{"formula": "Cu", "sg": "Fm-3m, cubic", "case": "Al substitutional, substitution level 1/27", "xc": "DFT (PBEsol)", "ΔE_sub [eV]": -0.62}
{"formula": "TaMoSe4", "sg": "P-6m2, hexagonal", "case": "I-for-Se substitution (next to 3 Mo), substitution level 1/16", "xc": "PET-OMat-S (machine-learned potential)", "remark": "doubtful: it includes the strain energy of another functional's geometry", "ΔE_sub [eV]": 1.21}
{"formula": "ZrTi3O8", "sg": "Pm, monoclinic", "case": "Ga-for-Ti substitution (site 1 of 3), substitution level 1/6", "xc": "DFT (PBE)", "remark": "doubtful: it includes the strain energy of another functional's geometry", "ΔE_sub [eV]": 6.30}
{"formula": "CoP3", "sg": "Im-3, cubic", "case": "Pt-for-Co substitution, substitution level 1/8", "xc": "revPBE", "remark": "doubtful: it includes the strain energy of another functional's geometry", "ΔE_sub [eV]": 0.51}
{"formula": "SbPO4", "sg": "P21/m", "case": "Si substituting for P, 1 in 4", "xc": "vdW-DF2", "remark": "doubtful: it includes the strain energy of another functional's geometry", "ΔE_sub [eV]": 0.19}
{"formula": "VTaNbC3", "sg": "P3m1", "case": "Ti substituting for Nb, 1 in 4", "xc": "PET-OMAD-S (machine-learned potential)", "ΔE_sub [eV]": -0.95}
{"formula": "cubic SrZrO3", "sg": "Pm-3m", "case": "In substituting for Zr, 1 in 8", "xc": "DFT (PBE)", "remark": "doubtful", "ΔE_sub [eV]": 7.62}
{"formula": "Ge3Si3N8", "sg": "R3", "case": "B substituting for Si, 1 in 6", "xc": "SCAN", "remark": "doubtful: it includes the strain energy of another functional's geometry", "ΔE_sub [eV]": 3.17}
{"formula": "Ca2HfZrS6", "sg": "R3, rhombohedral", "case": "As-for-S substitution (site 2 of 2), substitution level 1/18", "xc": "DFT (PBE)", "ΔE_sub [eV]": 2.57}
{"formula": "TiSi2", "sg": "C2/c, monoclinic", "case": "As-for-Si substitution (12-fold site), substitution level 1/20", "xc": "PET-OMAD-S (machine-learned potential)", "ΔE_sub [eV]": 0.46}
{"formula": "Sc7InN8", "sg": "C2/m, monoclinic", "case": "Y-for-Sc substitution (site 4 of 4), substitution level 1/21", "xc": "PET-MAD-S 1.6 (machine-learned potential)", "ΔE_sub [eV]": 0.82}
{"formula": "SnSi3", "sg": "P2_1/m, monoclinic", "case": "Bi-for-Sn substitution, substitution level 1/8", "xc": "DFT (r2SCAN)", "ΔE_sub [eV]": 0.94}
{"formula": "CdZnAs4", "sg": "F222, orthorhombic", "case": "Te-for-As substitution, substitution level 1/16", "xc": "DFT (r2SCAN)", "remark": "doubtful", "ΔE_sub [eV]": 0.73}
{"formula": "B2 ScAl", "sg": "Pm-3m", "case": "Zr substituting for Sc, 1 in 16", "xc": "DFT (r2SCAN)", "ΔE_sub [eV]": 0.28}
{"formula": "SnGe4", "sg": "Cm", "case": "Sb substituting for Sn (site 2 of 2), 1 in 6", "xc": "PET-OMAD-S (machine-learned potential)", "ΔE_sub [eV]": 0.38}
{"formula": "KNbF6", "sg": "P4_2/mcm, tetragonal", "case": "Mo-for-Nb substitution, substitution level 1/4", "xc": "DFT (PBEsol)", "remark": "doubtful: it includes the strain energy of another functional's geometry", "ΔE_sub [eV]": 4.18}
{"formula": "GeSe", "case": "C substituting for Ge in a sheet, under +0.75% of biaxial strain in its plane, 1 in 16", "xc": "PET-OMAD-S (machine-learned potential)", "ΔE_sub [eV]": 3.63}
{"formula": "A15 Nb3Ga", "case": "In-for-Ga substitution, substitution level 1/8", "xc": "DFT (PBEsol)", "ΔE_sub [eV]": 0.83}
{"formula": "Mo3Ir", "sg": "Pm-3n", "case": "Co substituting for Ir, 1 in 8", "xc": "DFT (PBEsol)", "ΔE_sub [eV]": 0.67}
{"formula": "Al3S4", "sg": "I41/amd", "case": "Pb substituting for Al (6-fold site), 1 in 12", "xc": "DFT (PBEsol)", "ΔE_sub [eV]": 1.68}
{"formula": "LiPd2Tl", "sg": "I4/mmm, tetragonal", "case": "Pb-for-Tl substitution, substitution level 1/8", "xc": "MACE-MPA-0 (machine-learned potential)", "ΔE_sub [eV]": -0.13}
{"formula": "RhCuAl4", "sg": "I422, tetragonal", "case": "Mn-for-Cu substitution, substitution level 1/4", "xc": "DFT (PBE)", "remark": "doubtful: it includes the strain energy of another functional's geometry", "ΔE_sub [eV]": 0.38}
{"formula": "Sn2Si3C5", "sg": "R3m, rhombohedral", "case": "Bi-for-Si substitution (site 2 of 3), substitution level 1/9", "xc": "DFT (PBEsol)", "ΔE_sub [eV]": 3.70}
{"formula": "Sn3S2Se4", "sg": "P-3m1", "case": "I substituting for Se (site 1 of 2), 1 in 16", "xc": "rev-vdW-DF2", "ΔE_sub [eV]": -0.33}
{"formula": "Mg2GeSiN4", "sg": "Pc, monoclinic", "case": "O-for-N substitution (site 2 of 4), substitution level 1/16", "xc": "DFT (LDA)", "remark": "doubtful: it includes the strain energy of another functional's geometry", "ΔE_sub [eV]": -0.42}
{"formula": "SnPtSSe3", "sg": "P3m1, trigonal", "case": "P-for-Se substitution (site 1 of 3), substitution level 1/12", "xc": "PET-MAD-S 1.6 (machine-learned potential)", "remark": "doubtful: it includes the strain energy of another functional's geometry", "ΔE_sub [eV]": 0.89}
{"formula": "CSi7", "sg": "Amm2, orthorhombic", "case": "P-for-C substitution, substitution level 1/4", "xc": "PET-OMat-S (machine-learned potential)", "ΔE_sub [eV]": -1.85}
{"formula": "ZnSnO3", "sg": "R32, rhombohedral", "case": "In-for-Sn substitution, substitution level 1/8", "xc": "DFT (LDA)", "remark": "doubtful: it includes the strain energy of another functional's geometry", "ΔE_sub [eV]": 1.78}
{"formula": "CsCdBr3", "sg": "P63/mmc", "case": "Ag substituting for Cd, 1 in 6", "xc": "PET-OMat-S (machine-learned potential)", "ΔE_sub [eV]": 1.93}
{"formula": "Sc6CdIn", "sg": "P-6m2, hexagonal", "case": "W-for-Sc substitution (site 2 of 2), substitution level 1/18", "xc": "DFT (PBEsol)", "ΔE_sub [eV]": 1.14}
{"formula": "BiSb3Te6", "case": "P-for-Te substitution (site 3 of 6) in a sheet, substitution level 1/18", "xc": "PET-MAD-S 1.6 (machine-learned potential)", "ΔE_sub [eV]": 0.85}
{"formula": "GeSb2STe3", "sg": "R3m, rhombohedral", "case": "Au-for-Ge substitution, substitution level 1/4", "xc": "SevenNet-0 (machine-learned potential)", "remark": "doubtful: it includes the strain energy of another functional's geometry", "ΔE_sub [eV]": 0.23}